Simulation summary

With HSE06, we obtain for LaPdGaSn (space group R3m) (on the lattice of LaPdGaAl) a N(E) within ~0.2 eV of EF of 0.390 states/eV per atom and a mean magnitude of the group velocity on the Fermi surface of 6.753 10⁵ m/s.